Computed values

* As$_2$SSe$_2$, two-dimensional structure: AM05 (remark: doubtful) E$_{vac}$ − E$_{VBM}$ 5.2 eV
* BaNCSCl (P2$_1$/m), (010) face, 7.0 Å thin film: LAK E$_{vac}$ − E$_{VBM}$ 5.7 eV
* molybdenum trioxide-II (P2$_1$/m), two-dimensional structure, number of layers: 2: DFT (PBEsol) E$_{vac}$ − E$_{VBM}$ 8.4 eV; vs measured: MoO3 (Pnma): ionisation energy 9.5 eV
* orthorhombic Cd3SSeTe (Imm2, no. 44), (010) facet, 4.4 Å film: DFT (PBEsol) E$_{vac}$ − E$_{VBM}$ 5.5 eV